Computed values

Crystal  Symmetry  Case  Theory  Electron mobility from full matrix elements [cm²/(V s)]
B1 calcium polonide  -  carriers: electrons  full matrix elements in PBEsol, on HSE06's bands  120
ZnIn2GeN4  I-42m  carriers: electrons  full matrix elements in PBEsol, on HSE06's bands  2400